Simulation summary

r2SCAN+rVV10 predicts that the reaction B(CH3)3(g) → B(CH3)2* + CH3* (dissociative adsorption) at the two atoms of one dimer (bare Si and bare Si) on otherwise hydrogen-covered, 2×1-reconstructed (001) surface of silicon (in-plane supercell area of 2.36 nm²) has a TS bond length of the new B-Si bond of 2.21 Å, a TS bond length of the new C-Si bond of 2.38 Å and a TS bond length of the scissile B-C bond of 1.66 Å.
r2SCAN+rVV10 predicts that the reaction BH3(g) + H* → BH2* + H2(g) (exchange with a surface group; the two bonds swap partners) at a surface Si atom on Si(001)-(2×1)-H surface, one P atom located just below the surface reaction site (A = 2.36 nm² per surface cell) (remark: the saddle covers only a later part of the step) has a d(B–Si) at the TS (bond formed) of 1.99 Å, a d(H–H) at the TS (bond formed) of 0.76 Å, a d(B–H) at the TS (bond cleaved) of 2.01 Å, a d(Si–H) at the TS (bond cleaved) of 3.02 Å and a lower bound on the imaginary frequency of the transition state of 434 cm⁻¹.
r2SCAN+rVV10 predicts that the reaction B(CH3)3(g) → B(CH3)2* + CH3* (dissociative adsorption) at two neighbouring atoms of a step's edge (bare Si and bare Si) on H-covered 4H-SiC(000-1) with bilayer steps, apart from the reacting sites (A = 2.62 nm² per surface cell) has a d(B–Si) at the TS (bond formed) of 2.08 Å, a d(C–Si) at the TS (bond formed) of 2.20 Å, a d(B–C) at the TS (bond cleaved) of 1.84 Å and a lower bound on the imaginary frequency of the transition state of 444 cm⁻¹.